Computed values

Crystal; Space group; Functional; Result
K9Fe2O7; P213, no. 198; r2SCAN+U; "energy above hull 0.0 meV/atom; density 2.92 g/cm³"
C7H8N2OS2; P-1, no. 2; r2SCAN+rVV10; "electrons per atom (filled shells, C 2p) 2.7; band centre from the valence band top (filled shells, C 2p) -5.66 eV; electrons per atom (filled shells, H 1s) 0.6; band centre from the valence band top (filled shells, H 1s) -6.71 eV; electrons per atom (filled shells, O 2p) 4.1; band centre from the valence band top (filled shells, O 2p) -6.08 eV"
Cs4PdAs2S8; P-1, no. 2; r2SCAN+rVV10; "electron density of states mass 8.9 m_e; effective density of conduction states at 300 K 6.6e+20 per cm³; distance to the next conduction band 0.13 eV; hole mass 5.2 m_e; hole density of states mass 5.0 m_e; effective density of valence states at 300 K 2.8e+20 per cm³"
Ce2Ta2O7Cl2; C2/m; r2SCAN+U; "electron density of states mass 5.6 m_e; effective density of conduction states at 300 K 3.3e+20 per cm³; distance to the next conduction band of its spin 0.36 eV; hole density of states mass 22 m_e; effective density of valence states at 300 K 2.7e+21 per cm³; distance to the next valence band of its spin 0.01 eV"
indium; I4/mmm, no. 139; r²SCAN; "absorption of a small sphere in water (400 to 700 nm) 3.7 μm²/μm³; absorption of a small sphere in water (700 to 1350 nm) 1.2 μm²/μm³"
Pr6Fe13Ag; I4/mcm, no. 140; r²SCAN; "nearest neighbours (Fe–Fe) 2.45 Å; nearest neighbours (Pr–Fe) 3.01 Å; nearest neighbours (Pr–Ag) 3.23 Å"
Sb3O4Cl; P2/c, no. 13; r²SCAN; "shear modulus 17.6 GPa; Young's modulus 45.8 GPa; Poisson ratio 0.30; density 5.26 g/cm³; hydrostatic bulk modulus 37.6 GPa; universal anisotropy index 1.3"
Pb2(C2O4)Br2; C2/m, no. 12; r2SCAN+rVV10; volume 17.3 Å³ per atom